Computed values

Within r²SCAN, Zn3S2Te in P3m1 (-0.5% biaxial strain in the (0001) plane) is found to have an out-of-plane strain normal to (0001) of 0.316 %.